[vdW-DF-cx] BAl3Sb2As2 [Cmm2, #35]: volume per atom = 23.8 Å3/atom
[DFT (r2SCAN)] ZnCo [Pmmn, #59], same cell size and shape as PdZn: Poisson's ratio (Voigt–Reuss–Hill average) = 0.289, polycrystalline longitudinal sound velocity = 3.423 km/s, polycrystalline shear wave velocity = 1.866 km/s, Debye temperature derived from elastic moduli = 255.2 K
[hybrid DFT (HSE06)] Ca5S4Se [C2/m, #12]: calculated energy gap = 3.26 eV
[SevenNet-l3i5 (machine-learned potential)] Cu5AuSn2 [Amm2], -1.5% biaxial strain in the (001) plane: volume per atom = 15.5 Å3/atom
[hybrid DFT (HSE06)] Ti3Pt4Bi4 [I-42m], -2% biaxial strain in the (100) plane: c = 12.10 angstrom, ρ = 12.00 g/cm3, ⟨dNN⟩ = 2.648 angstrom, min. Pt–1NN distance = 2.582 angstrom, distance from platinum to the furthest atom in its first coordination sphere = 2.762 angstrom, out-of-plane strain ε⊥ for the (100) orientation = 2.512 %
[PET-OMat-S (machine-learned potential)] CuAu2Y3Mg3 [P-62m, #189], (11-20)-plane biaxial strain: +2.4%, cell clamped out of plane: E_strain = 10.28 meV per atom, direction-averaged in-plane stress σip (positive for tension) = 2.906 GPa
[DFT-LDA] Ga4AlP5 [R3m], +2.4% biaxial strain in the (0001) plane, other dimensions held: calculated energy gap = 1.14 eV
[PET-OMat-S (machine-learned potential)] GaNi6Mn [P-6m2, #187]: enthalpy of formation = -0.18 eV per atom
[DFT (PBEsol)] Co6Rh3NiRu4 [Pm, #6]: volume per atom = 12.2 Å3/atom
[DD-RSH-CAM] CsICl6 [R-3, #148], (0001)-plane biaxial strain: -3%: strong-absorption onset (α = 10 μm⁻¹) = 4.436 eV, reflectivity at 589 nm = 12.79 %, n(589 nm) = 2.113, extinction coefficient k at 589 nm = 0.000, n(193 nm) = 2.862, extinction coefficient k at 193 nm = 0.921
[AM05] La4MoSbSe2 [P2/m] (remark: doubtful: it includes the strain energy of another functional's geometry): enthalpy of formation = -0.90 eV per atom
[hybrid DFT (HSE06)] K2ZrBr5Cl [I4mm]: calculated direct gap Eg,dir = 3.903 eV